DFT results

Compound & Space group & System & Theory & Remark & Trap level E$_{t}$ − E$_{v}$ (0/-1) [eV] & Trap depth E$_{c}$ − E$_{t}$ (0/-1) [eV] & Trap level E$_{t}$ − E$_{v}$ (-1/-2) [eV] & Trap depth E$_{c}$ − E$_{t}$ (-1/-2) [eV] & Trap level E$_{t}$ − E$_{v}$ (-2/-3) [eV] & Trap depth E$_{c}$ − E$_{t}$ (-2/-3) [eV] \\
\hline
AgMgVO4 & Pnma & Mg on V's site & r2SCAN with HSE06 band edges & further charges may be stable & 1.41 & 2.41 & 2.00 & 1.82 & 2.53 & 1.28 \\